DFT results

Calculations on tetragonal CaInN (P4/nmm) (wavelength: 633, thickness: 10) with r2SCAN, for the best-conducting or the mean polarisation (remark: above a zero of ε1 at 2.68 eV that is too damped to count) yield a lowest plasmon resonance energy (max-conductivity or avg. polarization) of 11.16 eV.
With r2SCAN, for the best-conducting or the mean polarisation, we obtain for trigonal Sm18Si4As17 (P-3m1) (wavelength: 633, thickness: 10) (remark: above a zero of ε1 at 0.57 eV that is too damped to count) a lowest plasmon resonance energy (max-conductivity or avg. polarization) of 11.05 eV.